| Compound | Space group | Functional | Magnitude of C_Q(Ta) [MHz] | Frequency of the uppermost Ta NQR line [MHz] |
|---|---|---|---|---|
| monoclinic Mg3Sc2TaN6 | No. 12 | DFT (r2SCAN) | 215 | 45.0 |